{"compound": "clean TiN(100)", "system": "reaction [CH3O]* + Mo(CO)6 → [CH3O]Mo(CO)5* + CO at a full inhibitor layer of trimethoxy(phenyl)silane (bound by SiPh(OMe)3 → SiC8H11O2* + CH3O*; 1.1 per nm²), 1.78 nm² cell", "method": "rev-vdW-DF2//r2SCAN+rVV10", "remark": "not checked against measurements", "E(adsorbed products) − E(separated reactants) [eV]": 0.73}
{"compound": "amorphous SiO2 with 4.1 OH/nm²", "system": "bis(ethylcyclopentadienyl)ruthenium adsorbed on a full inhibitor layer of (tert-butyl)(dimethylamino)dimethylsilane (bound by SiMe2(tBu)(NMe2) + H* → SiC6H15* + C2H7N; 2.1 per nm²), less one molecule per cell,, 1.45 nm² cell", "method": "transition-state theory on r2SCAN+rVV10", "remark": "not checked against measurements; one patch of a glass that a learned potential made; the slab has a lower form; with estimated vibrations", "Arrhenius activation energy of molecular desorption at 250 °C [eV]": 0.79, "log10 of the pre-exponential factor for molecular desorption in s⁻¹ at 250 °C": 18.2, "common logarithm of k_des in s⁻¹ for the molecularly adsorbed species leaving intact at 150 °C": 8.8, "common logarithm of k_des in s⁻¹ for the molecularly adsorbed species leaving intact at 250 °C": 10.6, "common logarithm of k_des in s⁻¹ for the molecularly adsorbed species leaving intact at 350 °C": 11.8}